When Gd7Ni8SbO16 [P-1] is calculated with r²SCAN, the formation energy is -2.15 eV per atom.
When ordered Hf1.5Ti0.5N [C2/m] is calculated with r²SCAN, the shear modulus is 118 GPa and the Young's modulus is 294 GPa.
When Ba7ScW8O32 [P1] is calculated with PBEsol, the formation energy is -2.65 eV per atom.
We ran the study of a defect (r²SCAN, against HSE06's band edges) on the Zn interstitial in In4Sn3O12 [P-1] and found that its defect's formation energy in mid-gap, under the growth that favours it is -1.31 eV and its interstitial's formation energy in mid-gap, from its element is -1.78 eV.
When TiW2O8 [P-3m1] is calculated with optB86b-vdW, the volume is 15.2 Å³ per atom.
When V4Mo3Al [Im-3m] is calculated with r²SCAN, the spin polarisation of the current, negative for the minority spin is 0.00 %, the lowest plasma frequency of any direction is 4.51 eV, the highest plasma frequency of any direction is 4.51 eV, the resistivity times mean free path is 15.2 10⁻¹⁶ Ω m², the resistivity times mean free path, along the best axis is 15.2 10⁻¹⁶ Ω m² and the resistivity times mean free path, along the worst axis is 15.2 10⁻¹⁶ Ω m².
We ran r²SCANh on Zn16Nb7AsN24 [Pm] and found that its magnetic moment is 0.00 μB per atom.
We ran r²SCAN on Dy2InSe [P63/mmc] and found that its volume is 26.5 Å³ per atom.
When PdGa3(NO2)4(NO3)16 [C2] is calculated with r²SCAN+rVV10 (remark: the magnetic order is undecided), the largest atomic moment is 1.56 μB, the magnetisation is 0.04 T and the lead of parallel spins over the best other order is 0.0 meV per magnetic atom.
We ran r²SCAN on Tm2NpO6 [P42/mnm] (remark: 4f moments left out; the magnetic order is undecided) and found that its largest atomic moment is 1.03 μB, its magnetisation is 0.00 T and its lead of parallel spins over the best other order is 0.0 meV per magnetic atom.
We ran the study of adsorption in HSE06+D4 (starting from r²SCAN's structures) on the RhCu3(112) surface [I4/mmm] and found that its adsorption energy of S by HSE06+D4 is -1.62 eV.
We ran TASK on Y4Ti3SnO14 [R-3m] and found that its calculated excess of the least direct gap over the band gap in TASK is 0.02 eV.